orthorhombic CsH₄Pd₂Rb₃ in Amm2 was studied in r2SCAN, where its volume equals 24.6 Å³ per atom.
monoclinic AlNbO₄ in C2/c was studied in r2SCAN, where its volume equals 9.5 Å³ per atom.
cubic CuNiScSn in F4̄3m was studied in PBEsol, where its volume equals 15.2 Å³ per atom.
monoclinic La₃Sn₂Tl₄ in C2/m was studied in TM, where its volume equals 29.4 Å³ per atom.
Within PBEsol, tetragonal CuIn₄Pd in P4/mmm is found to have a volume of 20.9 Å³ per atom.
rhombohedral I₆RbTl₂Y in R3 was studied in PBEsol, where its volume equals 46.2 Å³ per atom.
Zr4RuAlC2 in P-6m2 was studied in PET-OMat-S (machine-learned potential), where its volume equals 16.6 Å³ per atom.
Within r2SCAN, tetragonal In₆Ir₄Sr in I4̄2m is found to have a volume of 22.2 Å³ per atom.